Calculated properties

orthorhombic Cd4HgTe5 (Imm2), (100) face, 6.9 Å film; GGA-PBEsol; ⟨dNN⟩: 2.776 Å; film thickness measured between the outermost atomic centers: 5.059 Å; minimum atomic pair distance r_min: 2.763 Å
orthorhombic PtNiGeSi (Pmn21); RPBE; calculated energy band gap: 0.00 eV